Within r2SCAN, AlRbSi in No. 129 is found to have a net spin moment of 0.00 μB per atom.
P2Ru2Tl in No. 139 was studied in r2SCAN, where its calculated energy gap equals 0.00 eV.
Within r2SCAN, Al2TaTi in No. 59 is found to have an E_form of -0.31 eV/atom.
an AlNiSc(001) slab in No. 62 (no spin) was studied in r2SCAN, where its surface formation energy equals 1.79 J m-2.
BePt in No. 123 was studied in r2SCAN, where its theoretical density equals 14.91 g/cm3, its energy above the convex hull of competing phases equals -27 meV per atom, its cohesive energy of the solid equals 5.51 eV/atom and its D(EF) equals 0.20 per eV per atom.
Al5CuO9 in No. 150 was studied in r2SCAN, where its bulk modulus equals 246 GPa.
Within r2SCAN, F8La2Sn in No. 166 is found to have a theoretical density of 5.69 g/cm3, an energy above the convex hull of competing phases of 67 meV per atom and a cohesive energy of the solid of 5.52 eV/atom.
F7HfLu in No. 14 was studied in r2SCAN, where its modulus of rigidity (G) equals 39 GPa and its elastic modulus equals 94 GPa.
Within r2SCAN, a neutral O-site vacancy in AlAsO4 in No. 2 (O-rich) is found to have a defect formation energy of 2.01 eV.
Within r²SCAN+U+rVV10, In2O11Ti5 in No. 11 is found to have an E_form of -2.82 eV/atom.
Al2Na3O12V3 in No. 230 was studied in r2SCAN, where its electronic dielectric permittivity εel (r2SCAN meta-GGA) equals 3.51.
Within PBEsol against the same mixture relaxed again, FeHfSb in No. 216 (compare: mixture) is found to have a ΔE vs. competing-phase mixture (PBEsol) of -8 meV per atom.
Within HSE06, AgCsS2TeU in No. 63 is found to have a calculated smallest direct band-gap energy Eg,dir of 1.80 eV.
Ca3Ti5O12 in R-3c was studied in r²SCAN+U, where its V/N equals 12.5 Å3/atom.
a BaGeLa2Se2(001) slab in No. 51 was studied in r²SCAN+rVV10, where its energy of adsorption of H2O using the density functional chosen for this attempt equals -0.62 eV.
Within r²SCAN+rVV10, As2O22P4PbSb2 in No. 148 is found to have a calculated energy gap of 1.43 eV.
NbO3Rb in No. 160 was studied in PBEsol, where its theoretical density equals 5.60 g/cm3 and its energy above the convex hull of competing phases equals 22 meV per atom.
P on S's site in Cu2AlBS4 in I-4 was studied in r²SCAN, against HSE06's band edges, where its trap depth of the deepest defect level, relative to the nearest band edge equals 1.24 eV and its acceptor transition level of the dopant relative to the valence-band maximum equals 1.24 eV.
Within r²SCAN+rVV10, CdS3Sr2 in No. 10 is found to have a theoretical density of 3.99 g/cm3, an energy above the convex hull of competing phases of 69 meV per atom and a cohesive energy of the solid of 4.25 eV/atom.
Li2O4W in No. 2 was studied in r2SCAN, where its modulus of rigidity (G) equals 23 GPa and its elastic modulus equals 60 GPa.
Within r²SCAN+rVV10, Li4CuGa2AsS8 in P-42m is found to have an E_form of -0.93 eV/atom.
a Be17Zr2(10-11) slab in No. 166 was studied in r²SCAN+rVV10, where its electron work function equals 4.47 eV.
CuGdSe3Sr in No. 62 (U: 5, valence: 3) was studied in r²SCAN+U, with Gd³⁺ and U = 5 eV, where its r2SCAN+U band gap including 4f electrons equals 1.09 eV.
Within r2SCAN, Ba2Bi2O5 in No. 55 is found to have an E_form of -2.07 eV/atom.